Computed values

Crystal & System & Theory & Remark & ¹⁷O QCC (C_Q) [MHz] & Quadrupole asymmetry parameter η \\
\hline
amorphous-phase InGaZnO$_{4}$ & O atom (bonded to 2 In and 2 Zn at 1.98 to 2.23 Å), defect-free, quenched sample 6 & DFT (r2SCAN) & such values missed their lab check; a learned potential made the glass & -1.83 & 0.86 \\